First-principles data

r²SCAN predicts that Bi2Sb4O8Te in P-1 has a volume of 21.1 Å³/atom.
MACE-MPA-0 (machine-learned potential) gives SrSb2HfO6 in R3 an elastic constant C44 of 13.10 GPa, a Poisson's ratio (Hill average) of 0.316, a longitudinal speed of sound in a polycrystal of 3.541 km/s, a transverse speed of sound in a polycrystal of 1.838 km/s and an elastic Debye temperature of 234.4 K.